Simulation summary

Within GGA-PBEsol, an Au-on-Os substitution in B2 OsTi in Pm3̄m, No. 221 (1 in 16) is found to have a mean density of states in a window of roughly ±0.4 eV centred on EF of 0.345 states/eV per atom.

trigonal Al₂InSrSb in P3m1, No. 156 was studied in GGA-PBEsol, where its mean density of states in a window of roughly ±0.4 eV centred on EF equals 0.308 states/eV per atom.

Ta2Nb2SiN2 in F222 was studied in LAK, where its mean density of states in a window of roughly ±0.4 eV centred on EF equals 0.464 states/eV per atom.

Within revPBE, a Sn-on-Ta substitution in trigonal ordered Ta₀.₅Nb₀.₅C in P3m1, No. 156 (1 in 9) is found to have a mean density of states in a window of roughly ±0.4 eV centred on EF of 0.605 states/eV per atom.

A Se-on-P substitution (4-fold site) in orthorhombic MoP₂ in Cmc2₁, No. 36 (1 in 24) was studied in GGA-PBE, where its mean density of states in a window of roughly ±0.4 eV centred on EF equals 0.185 states/eV per atom.

A Sc-on-Ta substitution (15-fold site) in orthorhombic Ta₂Ti₃Si₃ in Ama2, No. 40 (25% Sc) was studied in GGA-PBEsol, where its mean density of states in a window of roughly ±0.4 eV centred on EF equals 0.649 states/eV per atom.

Within DFT-LDA, a neutral vacancy on the As sublattice in trigonal GaInNAs in P3m1, No. 156 (36-atom cell) is found to have a mean density of states in a window of roughly ±0.4 eV centred on EF of 0.097 states/eV per atom.

Within GGA-PBE, a Ge-on-Si substitution in hexagonal Ti₃C₂Si in P6₃/mmc, No. 194 (1 in 8) is found to have a mean density of states in a window of roughly ±0.4 eV centred on EF of 0.309 states/eV per atom.

Within SCAN, a neutral H interstitial in MoRuP in P31m (27-atom cell) (remark: doubtful) is found to have a mean density of states in a window of roughly ±0.4 eV centred on EF of 0.661 states/eV per atom.

A neutral vacancy on the Al sublattice (10-fold site) in monoclinic CuAl in P2₁/m, No. 11 (32-atom cell) was studied in GGA-PBEsol, where its mean density of states in a window of roughly ±0.4 eV centred on EF equals 0.254 states/eV per atom.

Within vdW-DF-C09, Cl substituting for S (next to 3 Zr) in ZrMoS4 in P-6m2 (1 in 16) (remark: doubtful) is found to have a mean density of states in a window of roughly ±0.4 eV centred on EF of 0.274 states/eV per atom.

monoclinic Ti₂TaNbO₈ in C2/m, No. 12 was studied in DFT-LDA (remark: doubtful), where its mean density of states in a window of roughly ±0.4 eV centred on EF equals 0.496 states/eV per atom.

Ni substituting for Co in B2 CoFe in Pm-3m (1 in 16) was studied in GGA-PBE (remark: doubtful), where its mean density of states in a window of roughly ±0.4 eV centred on EF equals 0.756 states/eV per atom and its spin polarisation near the Fermi level equals -59.73 %.

Within LAK, a C-on-N substitution (next to 4 Hf and 2 Ti) in cubic ordered Hf₀.₇₅Ti₀.₂₅N in Pm3̄m, No. 221 (1 in 16) is found to have a mean density of states in a window of roughly ±0.4 eV centred on EF of 0.350 states/eV per atom.

tetragonal FeMnRu₂La₄Si₄ in I4̄2m, No. 121 was studied in GGA-PBE, where its mean density of states in a window of roughly ±0.4 eV centred on EF equals 0.830 states/eV per atom, its spin polarisation near the Fermi level equals -21.77 %, its maximum atom-resolved spin moment equals 2.289 μ_B and its mixing energy relative to La₂RuFeSi₂ and La₂RuMnSi₂ in the P4̄m2 structure equals 3.435 meV per atom.

A Mg-on-Mn substitution in crednerite MnCuO₂ (1 in 9) was studied in r²SCAN (remark: not the ground state), where its mean density of states in a window of roughly ±0.4 eV centred on EF equals 0.154 states/eV per atom, its spin polarisation near the Fermi level equals 99.08 %, its total magnetization of the cell equals 31 μ_B and its maximum atom-resolved spin moment equals 3.322 μ_B.

triclinic NbTiS₄ in P1̄, No. 2 was studied in rev-vdW-DF2, where its mean density of states in a window of roughly ±0.4 eV centred on EF equals 0.439 states/eV per atom.

Within rSCAN, a nanosheet of WNbS₂Te₂ is found to have a mean density of states in a window of roughly ±0.4 eV centred on EF of 0.554 states/eV per atom.

Within r²SCAN, monoclinic Cd₂PdPt in C2/m, No. 12 is found to have a mean density of states in a window of roughly ±0.4 eV centred on EF of 0.424 states/eV per atom.

Within WC, P substituting for C (next to 4 Mo and 2 W) in WMoC2 in Pmm2 (25% P) is found to have a mean density of states in a window of roughly ±0.4 eV centred on EF of 0.215 states/eV per atom.

A neutral vacancy on the Mn sublattice (12-fold site) in tetragonal Mn₂As in P4/nmm, No. 129 (24-atom cell) was studied in GGA-PBEsol, where its mean density of states in a window of roughly ±0.4 eV centred on EF equals 0.750 states/eV per atom, its spin polarisation near the Fermi level equals -19.33 %, its total magnetization of the cell equals 36.11 μ_B and its maximum atom-resolved spin moment equals 2.923 μ_B.

Within GGA-PBE, a neutral Al interstitial in trigonal Al₆Zr₁₀O in P3̄1m, No. 162 (34-atom cell) is found to have a mean density of states in a window of roughly ±0.4 eV centred on EF of 0.831 states/eV per atom.

Within GGA-PBEsol, an Ag-on-Cu substitution in trigonal CuAl₂ in P3̄m1, No. 164 (1 in 9) (remark: doubtful) is found to have a mean density of states in a window of roughly ±0.4 eV centred on EF of 0.254 states/eV per atom.

Within PW91, a nanosheet of NbSSe (remark: doubtful) is found to have a mean density of states in a window of roughly ±0.4 eV centred on EF of 0.701 states/eV per atom.